PET-OMat-S (machine-learned potential) gives a neutral rhodium-on-niobium antisite defect in NbRhCo4 (F-43m, #216) (relative to the pure elements, supercell of 24 atoms) an E_form of 1.22 eV.
r²SCAN+D3(BJ)-ATM predicts that a neutral vacancy on the iodine sublattice (site 2 of 3) in CuI3 (P-1, #2) (32-atom supercell, Cu-rich conditions) (remark: doubtful: it includes the strain energy of another functional's geometry) has an E_form of 0.38 eV.
DFT (PBEsol) gives a neutral vacancy on the tin sublattice (site 2 of 3) in AgIn6Au5Sn3 (P1, #1) (relative to the pure elements, supercell of 30 atoms) an E_form of 0.78 eV.
HSE06 hybrid DFT predicts that a neutral vacancy on the molybdenum sublattice (site 3 of 8) in Mo8P5 (Pm, #6) (26-atom supercell, Mo-rich conditions) (remark: doubtful: it includes the strain energy of another functional's geometry) has an E_form of 2.03 eV.
MACE-MPA-0 (machine-learned potential) gives a neutral Al vacancy in ZnAl (P4/nmm) (32-atom cell, Zn-rich) an E_form of 0.45 eV.
DFT (PBEsol) gives a neutral La vacancy in LaAg3Zn2 (P6/mmm) (36-atom cell, from the pure elements) an E_form of 2.62 eV.
r2SCAN meta-GGA predicts that a neutral gallium-on-yttrium antisite defect in Y2PdGa7 (P-4m2, #115) (relative to the pure elements, supercell of 30 atoms) (remark: doubtful: the cell's symmetry or starting geometry may have kept it from a lower structure) has an E_form of 2.94 eV.
r²SCAN+D3(BJ)-ATM gives a neutral sulfur-on-tin antisite defect (site 1 of 2) in Sn2WMoS8 (P3m1, #156) (relative to the pure elements, supercell of 36 atoms) an E_form of 1.74 eV.
r²SCAN+rVV10 gives a neutral C interstitial in CaCo3B2 (P6/mmm) (36-atom cell, from the pure elements) an E_form of 1.93 eV.
HSE06 hybrid DFT predicts that a neutral nickel-on-platinum antisite defect (next to 4 Fe, 4 Ni and 4 Pt) in Fe2Pt3Ni3 (F222, #22) (relative to the pure elements, supercell of 32 atoms) (remark: doubtful: it includes the strain energy of another functional's geometry) has an E_form of 0.37 eV.
rSCAN gives a neutral aluminum-on-molybdenum antisite defect in W3Mo3Al2 (R32, #155) (relative to the pure elements, supercell of 32 atoms) (remark: doubtful: it includes the strain energy of another functional's geometry) an E_form of 1.02 eV.
MACE-MPA-0 (machine-learned potential) predicts that a neutral vacancy on the barium sublattice (site 1 of 2) in Ba3Sc2ZrO9 (P-3m1, #164) (relative to the pure elements, supercell of 30 atoms) has an E_form of 8.20 eV.